Formula & Case & Method & Remark & Strain energy relative to the stress-free cell [meV per formula unit] & Mean in-plane stress (positive if tensile) [GPa] \\
\hline
SrTiO$_{3}$ (perovskite, 8 f.u. cell, 4 Ba in place of Sr) & one quasi-random cell, (111) film at -2% biaxial strain, space group C2/c & DFT-LDA & not checked against measurements; for one orientation of the dopants; its symmetry isn't settled & 57.6 & -8.2 \\
Ruddlesden–Popper (RP) compound Ba$_{4}$Hf$_{3}$O$_{10}$ & I4/mmm phase, (001) film, biaxial strain of 0% & GGA-PBEsol & not checked against measurements; its symmetry isn't settled & 0.0 & 0.0 \\